Compound, Symmetry, System, Functional, Theoretical smallest valence-to-conduction band gap at the same k-point [eV]
Sn3SSe2, P-3m1, "(10-10) slab, 14.4 Å film", PBE, 0.247
HgZnSe2, P3m1, "(11-20) slab, 8.3 Å film", HSE03, 1.928
rubidium auride, Pm-3m, "(110) slab, 8.9 Å film", PW91, 1.221
ZnHg2S2Se, P3m1, "(11-20) slab, 4.2 Å film", PBE, 1.593